Calculations on FGe$_{2}$N [Pmn2$_{1}$] with PBE yield a harmonic mean of the directional hole effective masses of 0.717 mₑ.